K2ZnGeO4 in No. 82; PBEsol; elastic modulus C13 50.75 GPa; elastic modulus C33 55.31 GPa; elastic modulus C44 33.89 GPa; Poisson's ratio νH in the Hill approximation 0.322; longitudinal wave velocity of the polycrystalline aggregate 4.939 km/s; aggregate shear-wave velocity VS 2.533 km/s
Sr2NiCuSb2 in No. 187; HISS; V/N 26 Å3/atom
CTiV in No. 156, 1/1 superlattice; PBEsol; ΔHf -0.6 eV atom⁻¹
Zr2Au in No. 12; r2SCAN; cell parameter a 11.85 angstrom; cell length b 3.272 angstrom; c 6.724 angstrom; D_calc 9.985 g cm⁻³; average nearest-neighbour interatomic distance 2.913 angstrom; angle between the a and c axes of the conventional cell 104.6 degrees
ordered Sn0.5Ge0.5S0.5Se0.5 in No. 160, (0001) biaxial strain, ε∥ = +4.5%, ε⊥ = 0; HSE06; calculated E_gap 0.9 eV
Ca3MgPSbI2 in No. 6; PBEsol; wavenumber of the lowest-lying optical phonon at the Brillouin zone centre (negative if imaginary) 50.42 1/cm
ordered Rb0.5K1.5NaAs in No. 156, uniaxial strain ε = -2% along [11-20]; LDA (remark: doubtful: the gap is so narrow that the bands may be crossed or inverted); calculated E_gap 0.0 eV
V4WRu in No. 65, biaxial ε∥ = -2%, (001) plane; PET-MAD-S 1.6 (machine-learned potential); V/N 13 Å3/atom
FeMn3B2 in No. 42; HSE12s; density of electronic states g(E) within roughly 0.2 eV on either side of the Fermi level 0.258 states/eV per atom
InPbTe in No. 166; HSE06 (remark: doubtful: it includes the strain energy of another functional's geometry); ΔHf -0.2 eV atom⁻¹
WAu2Ag in No. 123; PBEsol; density of electronic states g(E) within roughly 0.2 eV on either side of the Fermi level 0.569 states/eV per atom; ⟨vF⟩ 5.311 10⁵ m/s; VRH shear modulus G 52.38 GPa; VRH Young's modulus 143.8 GPa; elastic modulus C11 268.6 GPa; elastic modulus C12 131.7 GPa
t-hafnium(IV) oxide, biaxial ε∥ = +1.5%, (110) plane; PBEsol; strain-induced change in total energy 6.033 meV per atom; direction-averaged in-plane stress σip (positive for tension) 6.111 GPa
MgAl2TiO6 in No. 148; PET-OMat-S (machine-learned potential) (remark: without LO-TO splitting); ω_max(Γ) 663 1/cm
BaCuPF in No. 129; r2SCAN; wavenumber of the lowest-lying optical phonon at the Brillouin zone centre (negative if imaginary) 73.04 1/cm
ordered Zn0.2Mg0.8Se0.4Te0.6 in No. 119; PBEsol; Debye characteristic temperature from elastic data 209.2 K
Pd7Zn in No. 225; PET-OMAD-S (machine-learned potential) (remark: without LO-TO splitting); ω_max(Γ) 248 1/cm